Computed values

Task: estimate the r²SCAN result for GeMgZn (P4/nmm).
Answer: magnetization M 0.00 μB/atom

Q: What does r2SCAN+rVV10 give for S2Sn (R-3m)?
A: The magnetization M is 0.00 μB/atom.